Simulation summary

compound  symmetry  method  result
Sc2CoPtC  P4/mmm  r²SCAN  volume per atom 14.8 Å³/atom
Cs4YAc3O8  R-3m  r²SCAN  formation energy from the elements -2.75 eV/atom